{"formula": "Cd1 Hg1 Te5 Zn3", "sg": "R3m, rhombohedral", "case": "As atom occupying a Te lattice site (AsTe) (site 1 of 5), 1/20 substitution", "xc": "HSE06 hybrid DFT", "calculated max. energy gap near E_F [eV]": 1.255, "calculated HOMO-LUMO gap [eV]": 0.000}
{"formula": "Ge1 N1 Sc2", "sg": "P6_3/mmc, hexagonal", "xc": "PET-OMat-S (machine-learned potential)", "bulk modulus K [GPa]": 113}
{"formula": "Al2 Ca1 Cu4 Hf1", "sg": "P-6m2, hexagonal", "case": "neutral Hf vacancy (VHf), cell size N_atoms = 32", "xc": "HSE06 hybrid DFT", "N(E) within ~0.4 eV of E_F [states/eV per atom]": 0.352}
{"formula": "In9GaSn2", "sg": "P4/mmm", "xc": "DFT (PBEsol)", "length of lattice vector a [Å]": 4.914, "c [Å]": 12.51}
{"formula": "NiSe2", "sg": "P-3m1", "case": "sheet, 5 layers", "xc": "LDA (VWN)", "N(E) within ~0.2 eV of E_F [states/eV per atom]": 0.483}
{"formula": "Ta8 Ti1(100)", "sg": "I4/mmm, tetragonal", "case": "14.7 Å slab", "xc": "HSE06 hybrid DFT", "work function [eV]": 3.79}
{"formula": "NaLi2AcP2", "sg": "P-3m1", "case": "neutral Li-on-Na antisite, 54-atom cell, from the pure elements", "xc": "DFT (PBEsol)", "formation energy E_f [eV]": -0.39}
{"formula": "La5Se4S", "sg": "I4/mmm", "case": "(100) surface, 8.5 Å film", "xc": "DFT (PBEsol)", "calculated band gap [eV]": 0.00}
{"formula": "Hf1 Mg4 Sc6 Zr1", "sg": "I4/mmm, tetragonal", "xc": "PET-MAD-S 1.6 (machine-learned potential)", "bulk modulus K [GPa]": 52}
{"formula": "Cu1 Ni1 Sr2", "sg": "R3m, rhombohedral", "case": "neutral Ni vacancy (VNi), cell size N_atoms = 28", "xc": "r2SCAN meta-GGA", "N(E) within ~0.4 eV of E_F [states/eV per atom]": 0.664}
{"formula": "TiSb (titanium monoantimonide)", "sg": "P2_13, cubic", "xc": "MS2", "remark": "doubtful: it includes the strain energy of another functional's geometry", "heat of formation [eV/atom]": -0.59, "expt.": "TiSb (P63/mmc): formation enthalpy -140.6 kJ/mol (combustion calorimetry)"}
{"formula": "Mo13 V2", "sg": "P-1, triclinic", "xc": "HSE06 hybrid DFT", "calculated band gap [eV]": 0.00}